{"formula": "K4Cu2Te2S(11-1) surface", "sg": "No. 15", "xc": "r2SCAN meta-GGA", "E_vac − E_VBM [eV]": 3.55}
{"formula": "CaMgW2N4(0001) surface", "sg": "No. 164", "xc": "r2SCAN+rVV10", "E_vac − E_VBM [eV]": 3.37}
{"formula": "Sr3AlSb3(001) surface", "sg": "No. 64", "xc": "r2SCAN+rVV10", "E_vac − E_VBM [eV]": 3.73}
{"formula": "weberite-type Ag2Te2O7(100) surface", "xc": "r2SCAN meta-GGA", "E_vac − E_VBM [eV]": 5.16}
{"formula": "Ba6Ca2ZnSe3O18", "sg": "P-3m1", "case": "(0001) surface", "xc": "r2SCAN meta-GGA", "E_vac − E_VBM [eV]": 4.52}
{"formula": "Ag2SiSe3(100) surface", "sg": "No. 36", "xc": "r2SCAN+rVV10", "E_vac − E_VBM [eV]": 5.71}
{"formula": "pyrochlore Y2Mn2O7(211) surface", "xc": "r2SCAN meta-GGA", "E_vac − E_VBM [eV]": 5.10}
{"formula": "Be2Co4Al2O11", "sg": "C2/c", "case": "(001) surface, no spin", "xc": "GGA-PBEsol", "E_vac − E_VBM [eV]": 5.17}
{"formula": "Ni(NO3)2", "sg": "P-1", "case": "(01-1) surface", "xc": "r2SCAN+U+rVV10", "E_vac − E_VBM [eV]": 7.43}
{"formula": "Bi2Mo3O12(100) surface", "sg": "No. 60", "xc": "r2SCAN meta-GGA", "E_vac − E_VBM [eV]": 7.61}
{"formula": "MgTiN2", "sg": "R-3m", "case": "(10-14) surface", "xc": "GGA-PBEsol", "E_vac − E_VBM [eV]": 4.23}
{"formula": "NaLiCdSiTe4(100) surface", "sg": "No. 82", "xc": "r2SCAN+rVV10", "E_vac − E_VBM [eV]": 5.63}
{"formula": "Cr3VO6(10-14) surface", "sg": "No. 148", "xc": "r2SCAN+U", "E_vac − E_VBM [eV]": 4.60}
{"formula": "Li3Pr2(BO3)3(100) surface", "sg": "No. 14", "xc": "r2SCAN meta-GGA", "remark": "4f levels left out", "E_vac − E_VBM [eV]": 5.11}
{"formula": "WO2", "sg": "P63/mmc", "case": "(0001) surface", "xc": "r2SCAN+rVV10", "E_vac − E_VBM [eV]": 6.29}
{"formula": "AlSi2C2N(310) surface", "sg": "No. 36", "xc": "r2SCAN meta-GGA", "E_vac − E_VBM [eV]": 5.46}